{"compound": "La6CoIn", "space_group": "C2/m, No. 12", "method": "r²SCAN", "real part of the dielectric function at 633 nm": -8.0, "imaginary relative permittivity (2nk) at 633 nm": 20}
{"compound": "La3Ni2In4", "space_group": "C2/m", "method": "r²SCAN", "elastic constant C46 [GPa]": 2.5}